Simulation summary

| compound | symmetry | theory | result |
|---|---|---|---|
| Mo2 Re1 S8 Sn1 | Pm | r2SCAN+D3(BJ) | density 5.467 g/cm³; mean distance to the nearest neighbour 2.419 Å; lattice constant a 6.591 Å; lattice constant b 12.08 Å; lattice constant c 6.625 Å; β of the conventional cell 119.8 ° |
| Cs3 Nb1 O2 S2 | Imm2 | GGA-PBEsol | density 3.469 g/cm³; mean distance to the nearest neighbour 2.406 Å; lattice constant a 6.612 Å; lattice constant b 10.85 Å; lattice constant c 7.844 Å; mean distance from the Nb site to its 2 nearest neighbours 1.791 Å |
| Bi1 Cr2 Te6 | P-31m | GGA-PBEsol | density 7.270 g/cm³; mean distance to the nearest neighbour 2.728 Å; lattice constant a 7.098 Å; lattice constant c 5.646 Å; mean distance from the Bi site to its 6 nearest neighbours 3.051 Å |
| Cr1 Fe1 H1 | Pmma | GGA-PBEsol | density 7.916 g/cm³; mean distance to the nearest neighbour 1.804 Å; lattice constant a 4.077 Å; lattice constant b 2.568 Å; lattice constant c 4.362 Å; mean distance from the Cr site to its 4 nearest neighbours 1.846 Å |
| Fe3 Mo1 | Pm-3m | GGA-PBEsol | density 9.702 g/cm³; mean distance to the nearest neighbour 2.517 Å; lattice constant a 3.559 Å; mean distance from the Mo site to its 12 nearest neighbours 2.517 Å |
| As3 O2 P1 Te4 | Cm | rVV10 | density 5.049 g/cm³; mean distance to the nearest neighbour 2.311 Å; lattice constant a 20.20 Å; lattice constant b 3.873 Å; lattice constant c 6.953 Å; β of the conventional cell 105.2 ° |
| Bi1 Sc2 Se1 | Pmmn | r²SCAN | density 6.618 g/cm³; mean distance to the nearest neighbour 2.787 Å; lattice constant a 4.018 Å; lattice constant b 5.774 Å; lattice constant c 8.171 Å; mean distance from the Bi site to its 6 nearest neighbours 2.955 Å |
| Ga1 Pd2 Sc3 Sn3 | P-6 | r²SCAN | density 7.109 g/cm³; mean distance to the nearest neighbour 2.748 Å; lattice constant a 7.145 Å; lattice constant c 4.087 Å; mean distance from the Sn site to its 12 nearest neighbours 3.059 Å |
| Ga3 Pt2 Y2 | C2/m | r²SCAN | density 9.731 g/cm³; mean distance to the nearest neighbour 2.714 Å; lattice constant a 10.11 Å; lattice constant b 4.299 Å; lattice constant c 6.658 Å; β of the conventional cell 113.6 ° |
| NdCuIn3 | I4mm | GGA-PBEsol | density 7.973 g/cm³; mean distance to the nearest neighbour 2.703 Å; lattice constant a 4.481 Å; lattice constant c 11.46 Å; mean distance from the In site to its first shell of neighbours 2.946 Å |
| WHfS2Te2 | P-3m1 | r2SCAN+D3(BJ) | density 8.487 g/cm³; mean distance to the nearest neighbour 2.669 Å; lattice constant a 3.315 Å; lattice constant c 28.02 Å; mean distance from the Hf site to its 6 nearest neighbours 2.899 Å |
| Al5 Ni2 Pt1 | I4/mmm | GGA-PBEsol | density 7.011 g/cm³; mean distance to the nearest neighbour 2.506 Å; lattice constant a 3.845 Å; lattice constant c 14.33 Å; mean distance from the Al site to its 12 nearest neighbours 2.681 Å |